Calculated properties

- MgAl2Se4 (space group R-3m): rev-vdW-DF2 (remark: without LO-TO splitting) ω_max(Γ) 461 cm^-1
- Zr4V4SnGe3 (space group I4mm): optPBE-vdW mean atomic volume 17.8 Å^3/atom
- WPt2Se4Te2 (space group C2/m): rVV10 average nearest-neighbor distance at the 6-coordinate W site 2.630 Å
- Hf2AgIn (space group P4/mmm): r2SCAN meta-GGA theoretical density 11.87 g/cc, mean nearest-neighbour distance 3.010 Å, lattice parameter a 3.099 Å, c-axis lattice parameter 8.440 Å, average nearest-neighbor distance at the 12-coordinate Ag site 3.020 Å
- SnPbAuBr7 (space group P1): r²SCAN-L formation energy -0.79 eV atom⁻¹
- KAgZrF6 (space group P312), external pressure of 10 GPa: HSE12+SOC calculated E_gap 5.64 eV
- Sr4NiPtCu2P4 (space group Imm2): WC mean atomic volume 20.3 Å^3/atom
- KAuS2 (space group P4/mbm): r2SCAN meta-GGA mean atomic volume 24.8 Å^3/atom
- ScZr2Al6 (space group P6/mmm): DFT (PBEsol) softest optical mode frequency at q = 0 (negative if unstable) 131.6 cm^-1
- ZnCd4SSe4 (space group Imm2), +1.5% [100]/[010] shear strain: evGW@r²SCAN calculated minimum direct band gap 1.726 eV
- TiHfWC3 (space group Imm2): PET-OMAD-S (machine-learned potential) G_VRH 159.9 GPa, E_VRH 400.3 GPa, isotropic Poisson ratio (VRH) 0.252, polycrystalline longitudinal sound velocity 6.465 km/s, aggregate shear-wave velocity VS 3.724 km/s, Debye characteristic temperature from elastic data 558.5 K
- Nb2Mn3Ge (space group R-3m): HISS (remark: doubtful) mean atomic volume 16.5 Å^3/atom
- Au2Mg3 (space group R-3m): PET-MAD-S 1.6 (machine-learned potential) formation energy -0.29 eV atom⁻¹
- Mg2Sn3S5 (space group R-3m): DFT (PBEsol) near-Fermi-level density of states (DOS, window half-width ≈ 0.2 eV) 0.062 states/eV per atom, G_VRH 32.27 GPa, E_VRH 83.03 GPa, single-crystal elastic constant C11 96.43 GPa, single-crystal elastic constant C12 36.02 GPa, single-crystal elastic constant C13 54.34 GPa
- Zn3InAlSeS5 (space group R3): HSE06 hybrid DFT calculated E_gap 2.83 eV
- PdAg3 (space group Pm-3m): r²SCAN+SOC calculated E_gap 0.00 eV
- Co2MnAl (space group P4/mmm): SevenNet-0 (machine-learned potential) bulk elastic modulus 190 GPa
- CdHg2ZnTe4 (space group R3m): PET-OMAD-S (machine-learned potential) softest optical mode frequency at q = 0 (negative if unstable) 15.20 cm^-1, orientation-averaged phonon thermal conductivity at 300 K 0.767 W/mK, lattice thermal conductivity perpendicular to the c axis at 300 K 0.914 W/mK, c-axis lattice thermal conductivity at 300 K 0.473 W/mK, average κL at 300 K (isotopically pure) 0.772 W/mK
- KSc2NbO6 (space group R3): MACE-MPA-0 (machine-learned potential) (remark: without LO-TO splitting) ω_max(Γ) 662 cm^-1
- Ag2Al2SeS3 (space group C2): HISS softest optical mode frequency at q = 0 (negative if unstable) 41.74 cm^-1
- HgGa4P4Se (space group R3m), (0001) biaxial strain, ε = +1.5%: r2SCAN meta-GGA mean atomic volume 22.2 Å^3/atom
- BaIr2Co (space group R3m): DFT (PBEsol) (remark: without LO-TO splitting) ω_max(Γ) 237 cm^-1
- V2Sn (space group I4/mmm), external pressure of 6 GPa: HSE06 hybrid DFT (remark: without LO-TO splitting) ω_max(Γ) 289 cm^-1
- W2PtPd3 (space group Pmm2): HSE06 hybrid DFT calculated E_gap 0.00 eV